Computed values

Task: estimate the rev-vdW-DF2//r²SCAN+rVV10 result for AlCl3 adsorbed on H-terminated Si(111), with one H on each top Si atom (coverage 0.87 per nm², intact) (remark: not checked against measurements; counts from the monomer, though the vapour can be largely dimers).
Answer: energy of adsorption, negative when adsorption is favorable -0.62 eV

Task: estimate the rev-vdW-DF2 result for the reaction cyclo[C(CH(CH3)2)CHCHC(CH3)(O)CHCH]* → cyclo[C(CH(CH3)2)CHCC(CH3)(O)CHCH]* + H* on Ru(10-15) (remark: not checked against measurements).
Answer: reaction energy E_rxn, non-interacting separate adsorbates -0.14 eV